DFT results

Hf(MeCp)2Me(OMe) adsorbed on Ru(0001), with a quarter layer of O in hcp hollows (2×2), coverage 0.57 per nm², intact | r²SCAN+rVV10 (remark: at best metastable, as a reacted form is lower in r2SCAN+rVV10) | net Bader charge on the adsorbate 0.23 e | work function change on adsorption -1.22 eV